Calculated properties

Experiment gives NiAl (Pm-3m) a band gap of 0 eV (CsCl structure, metallic, no gap). With HSE03, we obtain for B2 nickel monoaluminide in Pm-3m a calculated bandgap energy of 0.0 eV. With LDA, we obtain for neutral Sc on the Y site in YScInN3 in Imm2 (30-atom host supercell, chemical potentials taken from the elemental phases) (remark: doubtful: it includes the strain energy of another functional's geometry) a defect formation enthalpy ΔH_f of -0.2 eV. Calculations on the (11-20) SrRhF6 surface in R-3m (3.6 Å thick film) with PBEsol yield a surface energy γ of 0.2 J/m². With HISS, we obtain for the (100) ZnAl surface in P4/nmm (12.7 Å thick film) (remark: doubtful: it includes the strain energy of another functional's geometry) a surface energy γ of 1.0 J/m². With vdW-DF2, we obtain for the (11-20) ZnPbF6 surface in R-3 (13.1 Å thick film) an ionization potential of 9.7 eV. Calculations on KTmS2 in R-3m with HSE06 yield a maximum site-projected spin moment of 1.989 μ_B. With PBEsol, we obtain for a neutral missing Bi atom (site 1 of 4) in Ca4Ag3Bi8 in P-4m2 (30-atom host supercell, chemical potentials taken from the elemental phases) a defect formation enthalpy ΔH_f of 0.6 eV. Calculations on the (0001) V3Ru2Fe2 surface in R-3m (11.8 Å thick film) with SevenNet-0 (machine-learned potential) yield a surface energy γ of 2.7 J/m². Calculations on the (0001) ScFe6Ge4 surface in R-3m (19.6 Å thick film) with PBEsol (remark: not the ground state) yield a work function Φ of 4.9 eV. With r²SCAN+D3(BJ), we obtain for PdNb2Te6 in C2/m an a-axis lattice constant of 13.66 Å, a cell length b of 3.572 Å, a length of lattice vector c of 11.22 Å, a density ρ of 7.205 g/cm3, a mean nearest-neighbour distance of 2.715 Å and a lattice angle β of the conventional cell of 117.1 degrees. Calculations on the (110) Ti3CuZn2 surface in P4/mmm (3.9 Å thick film) with HSE03 yield a work function Φ of 3.8 eV. With vdW-DF, we obtain for the (110) La2CoPtGe4 surface in Amm2 (7.6 Å thick film) a work function Φ of 3.5 eV.